Calculated properties

Within DFT-r2SCAN, Pt2SmB2C [I4/mmm, No. 139] is found to have a D_calc of 12.18 g cm⁻³, a signed distance to the hull of all other phases (positive above) of 26 meV/atom and a D(E_F) of 0.36 per eV per atom.
Hf3Au4Sn4 [I-42m] was studied in DFT-r2SCAN, where its D_calc equals 11.32 g cm⁻³, its signed distance to the hull of all other phases (positive above) equals -35 meV/atom and its E_coh per atom equals 4.60 eV atom⁻¹.
Within DFT-r2SCAN, MoTiC2 [C2/m, No. 12] is found to have a D_calc of 6.83 g cm⁻³, a signed distance to the hull of all other phases (positive above) of 125 meV/atom, an E_coh per atom of 6.89 eV atom⁻¹ and a D(E_F) of 0.33 per eV per atom.
Within DFT-r2SCAN, Bi3InY2 [P-3m1, No. 164] is found to have a D_calc of 8.05 g cm⁻³, a signed distance to the hull of all other phases (positive above) of 176 meV/atom, an E_coh per atom of 3.52 eV atom⁻¹ and a D(E_F) of 0.43 per eV per atom.